At the r2SCAN level, Co at the fcc Cu Σ13(510)[001] STGB (1.02 solutes per nm² of boundary) (remark: this method missed its lab check; the functionals disagree on the sign) shows a lowest segregation energy E_seg,min with respect to the most stable solute site in bulk Cu (negative if bound) of -0.12 eV.